First-principles data

[DFT (r2SCAN)] YCu2S3 (space group C2/m): mean Bader charge (Y) = 1.99 e, mean Bader charge (Cu) = 0.55 e, mean Bader charge (S) = -1.03 e
[r2SCAN+rVV10] KBeSbSe3 (space group P21/m): mean Bader charge (K) = 0.81 e, mean Bader charge (Be) = 1.63 e, mean Bader charge (Sb) = 1.08 e, mean Bader charge (Se) = -1.17 e
[r2SCAN+rVV10] Ba2 Pt1 Se1 (space group #166): mean Bader charge (Ba) = 1.37 e, mean Bader charge (Pt) = -1.35 e, mean Bader charge (Se) = -1.39 e
[r2SCAN+U] F4 Rb1 Ti1 (space group #63): mean Bader charge (Rb) = 0.92 e, mean Bader charge (Ti) = 2.22 e, mean Bader charge (F) = -0.79 e
[DFT (r2SCAN)] Gd6Ni2Sn (space group Immm): mean Bader charge (Gd) = 0.90 e, mean Bader charge (Ni) = -1.69 e, mean Bader charge (Sn) = -1.99 e
[DFT (r2SCAN)] Au6 Ba2 Sb1 Sn1 (space group #12): mean Bader charge (Ba) = 1.41 e, mean Bader charge (Au) = -0.57 e, mean Bader charge (Sn) = 0.48 e, mean Bader charge (Sb) = 0.11 e
[DFT (r2SCAN)] SrPt4Ge12 (space group Im-3): mean Bader charge (Sr) = 1.43 e, mean Bader charge (Pt) = -0.98 e, mean Bader charge (Ge) = 0.21 e
[r2SCAN+U] Ca2CrRuO6 (space group C2/m): mean Bader charge (Ca) = 1.61 e, mean Bader charge (Cr) = 1.93 e, mean Bader charge (Ru) = 2.09 e, mean Bader charge (O) = -1.21 e
[r2SCAN+rVV10] Ag1 Cl6 Na1 Re1 (space group #163): mean Bader charge (Na) = 0.88 e, mean Bader charge (Ag) = 0.68 e, mean Bader charge (Re) = 1.82 e, mean Bader charge (Cl) = -0.56 e
[DFT (r2SCAN)] Mg1 Mo1 N4 Zn2 (space group #121): mean Bader charge (Mg) = 1.71 e, mean Bader charge (Zn) = 1.13 e, mean Bader charge (Mo) = 2.25 e, mean Bader charge (N) = -1.55 e
[r2SCAN+U+rVV10] Ca1 Cl6 Mn1 Tl1 (space group #147): mean Bader charge (Tl) = 1.09 e, mean Bader charge (Ca) = 1.60 e, mean Bader charge (Mn) = 1.46 e, mean Bader charge (Cl) = -0.69 e
[r2SCAN+rVV10] Sb2F7 (space group P21/m): mean Bader charge (Sb) = 2.57 e, mean Bader charge (F) = -0.74 e
[DFT (r2SCAN)] YbCmS3 (space group Cmcm): mean Bader charge (Yb) = 1.84 e, mean Bader charge (Cm) = 1.88 e, mean Bader charge (S) = -1.24 e
[DFT (r2SCAN)] Al3 Au2 Hf2 Ir1 Zr1 (space group #38): mean Bader charge (Hf) = 1.74 e, mean Bader charge (Zr) = 1.69 e, mean Bader charge (Ir) = -4.24 e, mean Bader charge (Au) = -2.99 e, mean Bader charge (Al) = 1.68 e
[r2SCAN+rVV10] Fr4IBr3 (space group Cmmm): mean Bader charge (Fr) = 0.84 e, mean Bader charge (I) = -0.81 e, mean Bader charge (Br) = -0.85 e
[DFT (r2SCAN)] C1 Mg1 Sc3 (space group #12): mean Bader charge (Sc) = 1.09 e, mean Bader charge (Mg) = -0.80 e, mean Bader charge (C) = -2.48 e
[DFT (r2SCAN)] Mg4 Pt1 Sn3 (space group #123): mean Bader charge (Mg) = 1.52 e, mean Bader charge (Pt) = -2.20 e, mean Bader charge (Sn) = -1.29 e
[DFT (r2SCAN)] Ba2 Ge1 Pd1 Rh1 (space group #129): mean Bader charge (Ba) = 1.17 e, mean Bader charge (Rh) = -0.60 e, mean Bader charge (Pd) = -1.38 e, mean Bader charge (Ge) = -0.36 e
[DFT (r2SCAN)] Al1 Ru2 Sn1 (space group #225): mean Bader charge (Ru) = -1.31 e, mean Bader charge (Al) = 1.96 e, mean Bader charge (Sn) = 0.67 e
[DFT (r2SCAN)] C1 Pu1 Rh3 (space group #221): mean Bader charge (Pu) = 1.40 e, mean Bader charge (Rh) = -0.20 e, mean Bader charge (C) = -0.80 e
[DFT (r2SCAN)] Ag1 Cu4 La5 (space group #123): mean Bader charge (La) = 1.22 e, mean Bader charge (Cu) = -1.23 e, mean Bader charge (Ag) = -1.20 e
[DFT (r2SCAN)] Ga3 Nb12 Ni1 (space group #47): mean Bader charge (Nb) = 0.32 e, mean Bader charge (Ni) = -1.10 e, mean Bader charge (Ga) = -0.91 e
[DFT (r2SCAN)] Ga4 Gd1 Ni1 (space group #63): mean Bader charge (Gd) = 1.46 e, mean Bader charge (Ni) = -0.74 e, mean Bader charge (Ga) = -0.18 e
[DFT (r2SCAN)] B2 Pt7 Sr3 (space group #166): mean Bader charge (Sr) = 1.39 e, mean Bader charge (Pt) = -0.69 e, mean Bader charge (B) = 0.32 e
[DFT (r2SCAN)] Ag2 Ba1 F6 (space group #15): mean Bader charge (Ag) = 1.23 e, mean Bader charge (Ba) = 1.76 e, mean Bader charge (F) = -0.70 e
[r2SCAN+rVV10] Br6 In1 K5 (space group #12): mean Bader charge (K) = 0.84 e, mean Bader charge (In) = 0.71 e, mean Bader charge (Br) = -0.82 e
[DFT (r2SCAN)] Pt2 Rh1 Ta1 (space group #139): mean Bader charge (Ta) = 1.76 e, mean Bader charge (Rh) = -0.34 e, mean Bader charge (Pt) = -0.71 e
[DFT (r2SCAN)] Pd3 Rh1 Sb2 (space group #72): mean Bader charge (Rh) = -0.35 e, mean Bader charge (Pd) = -0.24 e, mean Bader charge (Sb) = 0.53 e
[DFT (r2SCAN)] Y4ZnAl12 (space group Im-3m): mean Bader charge (Y) = 1.38 e, mean Bader charge (Zn) = -1.23 e, mean Bader charge (Al) = -0.36 e
[DFT (r2SCAN)] Cr1 Ni6 V1 (space group #38): mean Bader charge (V) = 1.06 e, mean Bader charge (Cr) = 0.68 e, mean Bader charge (Ni) = -0.29 e
[DFT (r2SCAN)] La2Pt4GeSb3 (space group P-4m2): mean Bader charge (La) = 1.64 e, mean Bader charge (Pt) = -1.11 e, mean Bader charge (Ge) = 0.21 e, mean Bader charge (Sb) = 0.32 e
[r2SCAN+U] As2 Mn1 O8 Sr1 (space group #12): mean Bader charge (Sr) = 1.72 e, mean Bader charge (Mn) = 2.10 e, mean Bader charge (As) = 2.83 e, mean Bader charge (O) = -1.19 e